formula, space group, case, theory, DOS within ~0.4 eV of EF [states/eV per atom]
Pd₂AsSe, P2₁/c, -, AM05, 0.479
Hf2TaSSe5, P3m1, "neutral S-on-Se antisite (site 5 of 5), 36-atom cell", optB88-vdW, 0.264
L10 AuCu, P4/mmm, -, PBEsol+D3, 0.256
AgCu₅, Cmmm, "gold on the copper site (AuCu) (site 2 of 3), 1-in-30 replacement", DFT (PBEsol), 0.293